Hf2SnPtS8 (space group P3m1) by rVV10 -> volume 22.1 Å³ per atom
indium(III) arsenate (InAsO₄) (space group Cmcm) by hybrid DFT (HSE06) -> electron effective mass 0.31 electron masses